We ran RPBE on r2SCAN geometries on vacancy-mediated migration of Mg in CuAl2 (I4/mcm) (Al-site substitutional–vacancy pair, vacancy also on the Al site) (remark: not checked against measurements; an upper bound; activation energies built on it missed their lab check) and found that its in-plane migration barrier, (110) plane is 1.01 eV, its upper limit on the migration energy for diffusion in all three dimensions is 1.32 eV and its peak energy of the highest impurity–vacancy exchange step, measured from the most strongly bound impurity–vacancy pair is 0.78 eV.

We ran r2SCAN+rVV10//rev-vdW-DF2 on Cu(111) with adsorbed CH3C(CH3)OH (remark: the same calculation in rev-vdW-DF2 missed its lab check) and found that its ΔEf (vs. CH4(g), H2O(g), H2(g)) is 2.83 eV.